Simulation summary

Experimentally, WO2Cl2 (phase not stated) has a density of 4.67 g/cm³. We ran r2SCAN+rVV10 on orthorhombic WO₂Cl₂ in Pnma, No. 62 and found that its density is 4.62 g/cm³, its energy above competing phases is -18 meV/atom and its cohesive energy is 5.16 eV/atom.